DFT results

Calculations on C4MoNTi4 (R-3m, no. 166) with DFT (r2SCAN) yield an absorption cross section per unit volume of a small sphere in water from 400 to 700 nm of 11 μm²/μm³ and an absorption cross section per unit volume of a small sphere in water from 700 to 1350 nm of 9.4 μm²/μm³.
Calculations on C7H6N2O5 (Cc, no. 9) with r2SCAN with spin–orbit coupling yield a valence-band spin-splitting energy of 0.00 meV and a spin splitting Δ_CB of 0.00 meV.